Computed values

Au3AgIn5 [I-4m2] was studied in WC (remark: doubtful: it includes the strain energy of another functional's geometry), where its formation energy equals -0.1 eV/atom.

Within PBEsol, a Sn atom occupying a Ge lattice site (Sn_Ge) (next to 3 S) in Ge5SSe3Te [R3m] (1/20 substitution) is found to have a substitution energy of -0.4 eV.

Within r2SCAN, the (110) face of Sr2OTe [Cmcm] (12.2 Å thick layer) is found to have an electron affinity of 2.3 eV.

Within HSE06, In substituting for Mo (next to 1 S, 2 Se and 3 Te) in Mo3S2SeTe3 [Cm] (1 in 15) (remark: doubtful: it includes the strain energy of another functional's geometry) is found to have a substitution energy of 3.9 eV.

Within PBEsol, Ca4Pt2Pd [R-3m] is found to have a density of states within about 0.4 eV of the Fermi level of 0.315 states/eV per atom, a shear modulus (Hill average) of 25.95 GPa, a Young's modulus (Hill average) of 67.79 GPa, an elastic constant C11 of 91.67 GPa, an elastic constant C12 of 44.20 GPa and an elastic constant C13 of 41.38 GPa.

Within PBEsol, a Sb atom occupying a Si lattice site (Sb_Si) (9-fold site) in La5Si3O [Fmmm] (1/12 substitution) is found to have a substitution energy of -0.7 eV.

A neutral vacancy on the O sublattice (V_O) (site 4 of 4) in potassium dichromate [C2/c] (simulation box of 44 atoms) was studied in r2SCAN (remark: doubtful: the cell isn't fully relaxed), where its net spin moment of the cell equals 2 μB and its largest spin moment on one atom equals 1.426 μB.

Within WC, a neutral vacancy on the Cu sublattice (V_Cu) in PdCuIn4 [I422] (24-atom simulation cell, with respect to the elemental phases) (remark: doubtful: it includes the strain energy of another functional's geometry) is found to have a formation energy of 0.5 eV.

The (110) face of LaYAg2 [Fm-3m] (10.4 Å thick layer) was studied in PBEsol, where its surface energy equals 0.9 J/m2.

Within GFN1-xTB (tight binding), NbW3S3Se5 [P3m1] (remark: doubtful: it relaxed to a cell whose proportions differ from the given one's by over 8%) is found to have a density of states within about 0.4 eV of the Fermi level of 0.356 states/eV per atom.

Within r2SCAN, the (001) face of Au5Zn2 [C2/c] (7.3 Å thick layer) is found to have a surface energy of 0.9 J/m2.

Pd5PtB4 [C2] was studied in r2SCAN, where its density equals 10.60 g/cm³, its mean distance to the nearest neighbour equals 2.140 Å, its lattice constant a equals 9.157 Å, its lattice constant b equals 5.727 Å, its lattice constant c equals 5.373 Å and its β of the conventional cell equals 121.0 °.